DFT results

ordered GeS0.5Se0.25Te0.25(010) surface in #11, 9.8 Å thick film by mBEEF → ionization potential (IP) 4.9 eV
Ge2SeTe in Cm, (010) surface, 10.1 Å film by LAK → ionization potential (IP) 4.9 eV
ordered In0.8Al0.2As0.4Sb0.6(100) surface in #44, 8.9 Å thick film by DFT-LDA → ionization potential (IP) 4.7 eV
ZrSnS4 in #8, freestanding sheet, 4L by TM → ionization potential (IP) 6.6 eV
RbK2H2F(110) surface in #139, 11.2 Å thick film by HSE06 hybrid DFT → ionization potential (IP) 4.3 eV
ordered K0.2Na0.8I(100) surface in #71, 9.2 Å thick film by TASK → ionization potential (IP) 5.9 eV
N2S3Cl2, Br substituting for S (site 3 of 3) in a sheet, 1 in 15 by DFT-LDA (remark: doubtful) → ionization potential (IP) 5.8 eV
LiLuSTe in P3m1, (11-20) surface, 10.2 Å film by r2SCAN meta-GGA → ionization potential (IP) 5.3 eV
CsBaIrH6 in F-43m, (110) surface, 5.8 Å film by rSCAN → ionization potential (IP) 4.1 eV
Cs2TeO2F4(010) surface in #12, 12.5 Å thick film by MS-PBEl → ionization potential (IP) 6.0 eV
PbGeI4 in #12, freestanding sheet, 2L by r2SCAN+rVV10 → ionization potential (IP) 6.3 eV
Li3Ba2TaN4(001) surface in #15, 4.8 Å thick film by BEEF-vdW → ionization potential (IP) 2.8 eV
ZnSe(101) surface in #136, 10.4 Å thick film by DFT-LDA → ionization potential (IP) 5.9 eV [observed: ZnSe (phase not stated): ionisation energy 6.82 eV (photothreshold)]
CdGaAsS(11-20) surface in #160, 16.2 Å thick film by DFT-LDA → ionization potential (IP) 5.5 eV
AgAlS2(100) surface in #33, 9.9 Å thick film by HSE06 hybrid DFT → ionization potential (IP) 6.6 eV
Si3Ge2Sn(100) surface in #119, 8.0 Å slab, dangling bonds saturated with H by WC → ionization potential (IP) 4.3 eV
AgF2H in R-3m, (11-20) surface, 9.2 Å film by DFT (PBEsol) → ionization potential (IP) 5.8 eV
ZrSn4S10, freestanding sheet by HSE06 hybrid DFT → ionization potential (IP) 7.3 eV
ordered In0.5Ga0.5Se0.5Te0.5 in #156, freestanding sheet, 3L by DFT-LDA (remark: doubtful) → ionization potential (IP) 5.6 eV
ordered GaP0.2Sb0.8(100) surface in #44, 6.3 Å thick film by HLE17 → ionization potential (IP) 5.9 eV
HfSn2S6 in #162, freestanding sheet, layer number N = 1 by r2SCAN+D3(BJ) → ionization potential (IP) 7.2 eV
NaAg2TlSe2(11-20) surface in #164, 11.1 Å thick film by DFT (PBEsol) → ionization potential (IP) 4.5 eV
NaCuBrI in P3m1, (11-20) surface, 10.8 Å film by HSE06 hybrid DFT → ionization potential (IP) 5.6 eV
Ag2SnS2Se(100) surface in #36, 12.2 Å thick film by DFT (PBEsol) → ionization potential (IP) 5.4 eV
LaVO3, (100) film, about 8 Å thick, with S for the outermost O by HSEsol → ionization potential (IP) 6.6 eV
CaPtH4 in Immm, (100) surface, 3.9 Å film by HISS+SOC → ionization potential (IP) 7.0 eV
BaMgO2(100) surface in #129, 9.8 Å thick film by OFR2 → ionization potential (IP) 4.0 eV
Ga3NP2(010) surface in #44, 16.4 Å thick film by r2SCAN+rVV10 → ionization potential (IP) 5.5 eV
ordered In0.5Ga0.5Te in #156, freestanding sheet, layer number N = 1 by HLE17 (remark: doubtful) → ionization potential (IP) 6.6 eV
SnSi6C(010) surface in #8, 5.5 Å thick film by DFT-LDA → ionization potential (IP) 5.0 eV
Sr2YTaO6 in P21/c, (010) surface, 5.9 Å film by r2SCAN+D3(BJ)-ATM → ionization potential (IP) 5.1 eV
Rb2TeO2F4 in I4/m, (101) surface, 15.3 Å film by DFT (PBEsol) → ionization potential (IP) 6.5 eV